Calculated properties

| Formula | Symmetry | Case | Theory | Remark | ΔEf [eV atom⁻¹] |
|---|---|---|---|---|---|
| AuAlS2 | P4_2/m | - | RPA@r2SCAN | - | -0.85 |
| Ti6PtIn | Pm-3 | - | r2SCAN meta-GGA | - | -0.42 |
| SrSnS3 | Cmcm | - | DFT (PBEsol) | - | -1.12 |
| Ni3Ag2Al | C2/m | - | DFT-LDA | doubtful: it includes the strain energy of another functional's geometry | -0.07 |
| Hf3Zr3VBi2 | P-62m | - | SOGGA | - | -0.27 |
| Rh4PdNi | Amm2 | - | DFT (PBEsol) | - | 0.09 |
| PPbF7 | P-1 | - | optPBE-vdW | - | -2.65 |
| CuAgZnBr4 | P1 | P1 order with 67% unlike pairs | DFT (PBEsol) | - | -0.62 |
| Ge6Si5C5 | Cm | - | OFR2 | doubtful: it includes the strain energy of another functional's geometry | 0.48 |
| Sr2Pt3ZnGe4 | P-4m2 | - | DFT (PBEsol) | - | -0.73 |
| Zr5Ni2Au | P-4m2 | - | DFT (PBEsol) | - | -0.22 |
| PbAl2ZrO6 | R32 | - | r2SCAN meta-GGA | - | -2.79 |
| ZrSiC2 | P-4m2 | - | vdW-DF2 | - | -0.06 |
| Ge2SnSSe2 | C2 | C2 order with 50% unlike pairs | r2SCAN meta-GGA | - | -0.23 |
| BaCaMg4Sb4 | Cmme | - | HSE06 hybrid DFT | - | -0.76 |
| KRb2Pb2Cl8 | P-1 | - | AM05 | doubtful: it includes the strain energy of another functional's geometry | -1.53 |